gaseous ZrOI2, name: diiodooxozirconium by ωB97M-V without VV10//ωB97X-D3(BJ) -> dipole moment 1.81 D
substrate-free Hf0.5Zr0.5O2 film with a thickness of 2 cation layers, cut parallel to the (100) plane of the polar Pca21 crystal, polar axis: c, ordering: alternate Hf and Zr planes, adsorbates: none, face labels: by as-cut polarization by LDA on r2SCAN+rVV10 geometries (remark: not checked against measurements; the film left that phase as it relaxed, and what it became depends on the search) -> excess energy per surface area (mean of both faces, relative to the crystal) 1.615 J/m², energy relative to the bulk monoclinic (P21/c) phase 1329.0 meV per cation, vacuum level at the polarization's positive face minus that at its negative face 0.00 eV
a-InGaO (In:Ga = 1:5), Ga atom (bonded to 4 O; 3.84 Å from the defect) at an O vacancy holding one H (charge +1; as H on metal; the missing O was bonded to 1 In and 2 Ga; nearest metals Ga at 1.8 Å, In at 2.2 Å, Ga at 2.3 Å, Ga at 3.4 Å and Ga at 3.7 Å) by r²SCAN (remark: not checked against measurements; a learned potential made the glass; without the cell's charged background, about 0.2 eV higher per unit of positive charge; with the core hole its sign may differ) -> initial-state Ga 1s binding-energy shift (relative to its element's mean in the defect-free film) -0.15 eV, initial-state Ga 1s binding-energy shift (relative to the same atom without the defect) 0.09 eV
MoO(CH3)Cl3* dissociation into MoOCl3* and CH3* on Mo(111) by rev-vdW-DF2 (remark: this method missed its lab check; only an estimate, as no saddle converged; a reactant or product has no intact minimum; further bonds break past the saddle) -> activation barrier from the adsorbed reactant 1.01 eV
aluminum–platinum neutral-atom pair in isolation, pair energy minus the sum of the isolated-atom energies, lowest state found by scalar-relativistic PBE0 (remark: not checked against measurements) -> interaction energy (0.25 Å apart) 9506.4 eV, interaction energy (0.3 Å apart) 6079.2 eV, interaction energy (0.35 Å apart) 4087.2 eV, interaction energy (0.4 Å apart) 2851.0 eV, interaction energy (0.45 Å apart) 2031.6 eV, interaction energy (0.5 Å apart) 1471.0 eV
N-for-Se substitution in a freestanding 2H-phase WSe2 monolayer by r2SCAN+rVV10 (remark: not checked against measurements) -> formation energy when neutral (from N2 gas and solid Se) 1.15 eV
the gas-phase ion-pair formation e⁻ + GeMe4 → GeMe3⁺ + CH3⁻ + e⁻ by ωB97M-V//ωB97X-D3(BJ) (remark: not checked against measurements) -> thermochemical threshold energy at 0 K 9.62 eV
amorphous In-Ga-Zn oxide (In:Ga:Zn = 2:2:1), Ga atom (bonded to 4 O; 2.59 Å from the defect) at interstitial H (charge +1; as a hydroxyl; nearest metals Ga at 2.3 Å, Ga at 2.4 Å, Ga at 2.6 Å, Zn at 2.7 Å and In at 2.7 Å) by r²SCAN (remark: such values missed their lab check; a learned potential made the glass) -> quadrupole coupling C_Q of ⁷¹Ga -14.9 MHz, field-gradient asymmetry η 0.63
isolated rhenium atom on a free-standing hexagonal BN monolayer with a quadruple vacancy, formed by removing one B atom and the three atoms bonded to it, at its adsorption site by r2SCAN+rVV10 (remark: this method missed its lab check) -> distance from the sheet's mid-plane 0.26 Å
zinc-blende carborundum, Ca at the Si position (Ca_Si), defect conc. 1E20/cm3, q = +1, 3 unpaired e⁻, excl. free-carrier scattering by r2SCAN + T-matrix and Boltzmann transport (remark: this method missed its lab check on dopants that give free carriers; the defect's scattering is probably a little low; leaves out scattering by the defect's spin or reorientation; may not be converged in the phonon mesh) -> reduction of the lattice thermal conductivity at 300 K 68 %, added thermal resistivity at 300 K 4.2 m K/kW
silanol-terminated alpha-cristobalite SiO2 (101) surface, 4.9 OH nm⁻², all single silanols, etch step (*O)3Si(OH) + HBr(g) → (*O)3SiBr + H2O(g) (HBr replacing OH), simulation cell with a 1.63 nm² cross-section parallel to the surface by RPBE//r2SCAN+rVV10 (remark: r2SCAN+rVV10 missed its lab check on barriers) -> activation barrier (from the adsorbed state) 1.16 eV, transition-state energy (relative to the separated reactants) 1.08 eV, reverse barrier (from the adsorbed products) 1.11 eV
Ca,O-codoped wurtzite Al0.75Sc0.25N with 2.08% of the cation sites occupied by Ca and 2.08% of the anion sites by O, fully relaxed Al35Sc12CaN47O supercell, one special quasi-random structure by HSE06 (remark: this method missed its lab check) -> computed band gap (counting any defect levels) 4.60 eV